{"formula": "Rb2SmTbO4", "sg": "P2/m", "xc": "r2SCAN", "conduction-band effective mass at 6° from [10−1] [m₀]": 0.53, "electron effective mass along [010] [m₀]": 0.68, "effective mass of electrons in the [101] direction [m₀]": 0.69}